Simulation summary

Within PBEsol, monoclinic In2PbGeTe2 [Cm] (remark: doubtful: it includes the strain energy of another functional's geometry) is found to have a mixing energy relative to InGeTe and InPbTe in the R-3m structure of 5.257 meV atom⁻¹.